HSE06 run on tetragonal Ti2TaNi2Al5 (space group P4/mbm), neutral Ta-on-Ni antisite, supercell of 40 atoms finished: density of states within about 0.4 eV of the Fermi level = 0.434 states/eV per atom
LAK run on antiperovskite Yb3SnO, Sn-site Bi, 1/8 substitution (remark: doubtful) finished: density of states within about 0.4 eV of the Fermi level = 0.065 states/eV per atom
PBEsol run on delta′-dititanium nitride (space group I4_1/amd), Ti-site Rh, 1/20 substitution finished: density of states within about 0.4 eV of the Fermi level = 0.572 states/eV per atom
MS1 run on cubic PdAl2 (space group Fm-3m) (remark: doubtful) finished: density of states within about 0.4 eV of the Fermi level = 0.334 states/eV per atom
rVV10 run on triclinic Zr2Sn3S3Se7 (space group P1), neutral vacant Se site (site 4 of 7), supercell of 30 atoms (remark: doubtful: it relaxed to a cell whose proportions differ from the given one's by over 8%) finished: density of states within about 0.4 eV of the Fermi level = 0.207 states/eV per atom
PBEsol run on tetragonal Sr2Cu4AlGe3 (space group P-4m2), neutral vacant Cu site (site 2 of 3), supercell of 30 atoms finished: density of states within about 0.4 eV of the Fermi level = 0.441 states/eV per atom
HISS run on tungsten, Al at a substitutional site, 1/32 substitution finished: density of states within about 0.4 eV of the Fermi level = 0.263 states/eV per atom
r2SCAN run on monoclinic BaGaP2O8 (space group C2/m) finished: density of states within about 0.4 eV of the Fermi level = 0.681 states/eV per atom
r2SCAN run on trigonal Pt2AuAg3 (space group P-3m1), Ag-site Cd, 1/18 substitution finished: density of states within about 0.4 eV of the Fermi level = 0.369 states/eV per atom
r2SCAN run on triclinic Mg2HfGa5 (space group P-1), neutral vacant Hf site, supercell of 32 atoms finished: density of states within about 0.4 eV of the Fermi level = 0.344 states/eV per atom
HSEsol run on tetragonal Ti4In2C (space group I4_1/amd), Ti-site Mo (13-fold site), 1/16 substitution finished: density of states within about 0.4 eV of the Fermi level = 0.490 states/eV per atom
v2-sregTM run on orthorhombic Ga4N2PSb (space group Pmm2), neutral Ga-on-Sb antisite, supercell of 32 atoms finished: density of states within about 0.4 eV of the Fermi level = 0.132 states/eV per atom
r2SCAN+D3(BJ) run on tetragonal Sc3Zn2In (space group P4/mmm), In-site Mg, 11.1% Mg doping finished: density of states within about 0.4 eV of the Fermi level = 0.654 states/eV per atom
r2SCAN+rVV10 run on LaZnC (space group C2/m), Ni substituting for Zn, 1 in 8 finished: density of states within about 0.4 eV of the Fermi level = 0.664 states/eV per atom
r2SCAN run on orthorhombic Ru3CuAl8 (space group Immm) finished: density of states within about 0.4 eV of the Fermi level = 0.228 states/eV per atom
PBEsol run on trigonal Hf3Zr3IrSb2 (space group P31m), neutral Zr-on-Hf antisite, supercell of 27 atoms finished: density of states within about 0.4 eV of the Fermi level = 0.743 states/eV per atom
PBEsol run on orthorhombic YNiCu (space group Pmma), neutral Y-on-Cu antisite, supercell of 24 atoms finished: density of states within about 0.4 eV of the Fermi level = 0.706 states/eV per atom
BEEF-vdW run on rhombohedral Ca3Rh8In (space group R3m), Rh-site Pt (site 2 of 4), 1/32 substitution finished: density of states within about 0.4 eV of the Fermi level = 0.998 states/eV per atom
HSE06 run on Hf5Ge3 (space group P63/mcm), W substituting for Hf (8-fold site), 1 in 20 finished: density of states within about 0.4 eV of the Fermi level = 0.386 states/eV per atom
PBEsol run on tetragonal WPd6Ga (space group P4/mmm) finished: density of states within about 0.4 eV of the Fermi level = 0.632 states/eV per atom
r2SCAN run on cubic Ti3Mo5 (space group Im-3m) finished: density of states within about 0.4 eV of the Fermi level = 1.188 states/eV per atom
r2SCAN run on tetragonal TaPd (space group P4/nmm), Pd-site Bi, 1/16 substitution finished: density of states within about 0.4 eV of the Fermi level = 0.641 states/eV per atom
r2SCAN run on tetragonal Pt4Cu3Sn (space group I4/mmm), neutral vacant Cu site (next to 4 Cu and 8 Pt), supercell of 32 atoms finished: density of states within about 0.4 eV of the Fermi level = 0.386 states/eV per atom
BEEF-vdW run on tetragonal ScTiPd6 (space group P4/mmm), Pd-site Au (next to 8 Pd and 4 Ti), 1/24 substitution (remark: doubtful) finished: density of states within about 0.4 eV of the Fermi level = 0.417 states/eV per atom
r2SCAN run on tetragonal PdAu6Cu (space group P4/mmm), neutral vacant Au site (next to 8 Au and 4 Cu), supercell of 32 atoms finished: density of states within about 0.4 eV of the Fermi level = 0.299 states/eV per atom
LDA run on orthorhombic Hf5MoCu2 (space group Fmmm) finished: density of states within about 0.4 eV of the Fermi level = 0.997 states/eV per atom
HISS run on hexagonal Sc2ZrS3 (space group P6_3/mmc) finished: density of states within about 0.4 eV of the Fermi level = 0.321 states/eV per atom
HSE06 run on FeSi-type PdAl, Al-site Co, 1/16 substitution finished: density of states within about 0.4 eV of the Fermi level = 0.261 states/eV per atom, spin polarisation near the Fermi level = 6.71 %, net spin moment of the cell = 2.215 μB, largest spin moment on one atom = 2.553 μB
r2SCAN+D3(BJ) run on cubic La6Al2O (space group Fm-3m), neutral interstitial La, supercell of 36 atoms finished: density of states within about 0.4 eV of the Fermi level = 0.957 states/eV per atom
HISS run on cubic Pt7Cu (space group Fm-3m), Cu-site Sb, 1/4 substitution (remark: doubtful) finished: density of states within about 0.4 eV of the Fermi level = 0.752 states/eV per atom
r2SCAN+SOC run on rhombohedral Zr2VAl3 (space group R-3m), Al-site Ge, 1/12 substitution finished: density of states within about 0.4 eV of the Fermi level = 0.812 states/eV per atom
vdW-DF-C09 run on tetragonal Ba2Mg3AlGe4 (space group P-4m2), Ge-site As (site 1 of 3), 5% As doping (remark: doubtful: the cells may differ in a second way, such as a distortion that only some of them made, so their differences needn't come from the stated change) finished: density of states within about 0.4 eV of the Fermi level = 0.224 states/eV per atom